First-principles data

We ran LDA on a neutral Cd self-interstitial (Cd$_\text{i}$) in Cd$_{5}$ZnS$_{6}$ in Pm (24-atom cell, chemical potentials of the pure elements) (remark: doubtful: it includes the strain energy of another functional's geometry) and found that its formation enthalpy is 2.17 eV.
When Co4Pd3 in Immm is calculated with PET-OMat-S (machine-learned potential), the VRH shear modulus G is 60.01 GPa, the Young's modulus (Voigt–Reuss–Hill average) is 160.9 GPa, the ν$_{H}$ is 0.341, the polycrystalline longitudinal elastic wave velocity v$_{l}$ is 4.939 km/s, the polycrystalline transverse sound velocity is 2.429 km/s and the Debye temperature (elastic) is 345.9 K.
We ran r²SCAN on Ir-site Au (AuIr) (next to 3 In and 6 Y) in Y$_{3}$Ir$_{2}$In$_{4}$ in P$\bar{6}$ (25% Au substitution) and found that its mean density of states in a window of roughly ±0.4 eV centred on E$_{F}$ is 0.476 states/eV per atom.
We ran GGA-PBEsol on the (1 0 1) surface plane of Au$_{4}$Cu in I4/mmm (11.3 Å slab) and found that its mean density of states in a window of roughly ±0.2 eV centred on E$_{F}$ is 0.302 states/eV per atom.
When neutral interstitial O (O$_\text{i}$) in MgIrP in P31m (periodic cell with 27 atoms) is calculated with LDA, the mean density of states in a window of roughly ±0.4 eV centred on E$_{F}$ is 0.275 states/eV per atom.
We ran BEEF-vdW on TaVCo$_{10}$Cu$_{4}$ in Cmmm (remark: doubtful: it includes the strain energy of another functional's geometry) and found that its formation energy from the elements is 0.06 eV/atom.
When a film with its surfaces parallel to the (100) planes of FePd$_{2}$Cu (film thickness ca. 8 Å, Miller indices {110} in the underlying tetragonal lattice, Ag substitution at the outermost Cu positions) is calculated with GGA-PBEsol, the average nearest-neighbor distance is 2.558 Å, the out-of-plane distance between the outermost atoms is 6.353 Å and the separation between a replacement atom and the closest atom in the rest of the thin film is 2.742 Å.
When In$_{6}$GaB$_{3}$P$_{4}$As$_{6}$ in C2 is calculated with r²SCAN, the mean interatomic distance between gallium and its 4 nearest neighbouring atoms is 2.465 Å and the mean interatomic distance between boron and its 4 nearest neighbouring atoms is 2.198 Å.
We ran GGA-PBEsol on the (110) surface of Sc3AuAl2 in P4/mmm (4.8 Å film) and found that its E$_{surf}$ is 1.42 J m⁻².
When a neutral H interstitial in RhPd8 in I4/mmm (27-atom cell) is calculated with r²SCAN, the largest displacement magnitude among host-lattice atoms is 0.023 Å.
We ran r²SCAN on the (001) surface of LaIrO4 in P21/c (3.7 Å film) and found that its calculated smallest valence-to-conduction band gap at the same k-point is 1.042 eV.
We ran HSE on the (11-20) surface of CdGaSbTe in R3m (4.4 Å film) and found that its calculated smallest valence-to-conduction band gap at the same k-point is 2.447 eV.
When the (1 1 0) surface plane of Y$_{3}$ScIr$_{4}$ in P4/mmm (9.3 Å slab) is calculated with r²SCAN, the E$_{surf}$ is 1.65 J m⁻².
We ran HSE on the (1 0 1) surface plane of Zr$_{4}$CuGa in P4/mcc (8.1 Å slab) and found that its work function φ is 3.47 eV.
When the (110) surface of Mn3Co in Fm-3m (7.9 Å film) is calculated with r²SCAN, the mean density of states in a window of roughly ±0.2 eV centred on E$_{F}$ is 0.566 states/eV per atom, the spin polarization around the Fermi energy is -40.37 % and the largest atomic spin magnetic moment is 3.966 μ_B.
When the (110) surface of TiVMoCo in F-43m (4.2 Å film) is calculated with HISS (remark: doubtful: it includes the strain energy of another functional's geometry), the E$_{surf}$ is 2.81 J m⁻².